DFT results

crystal	symmetry	system	functional	strong-absorption onset (α = 10 μm⁻¹) [eV]	589 nm reflectivity [%]	real part of the complex refractive index at 589 nm	extinction coefficient at 589 nm	real part of the complex refractive index at 193 nm	extinction coefficient at 193 nm
SrGa₂P₂	P6₃/mmc	with the lattice vectors of SrAl₂P₂	SCAN0	3.208	29.45	3.373	0.058	1.761	2.488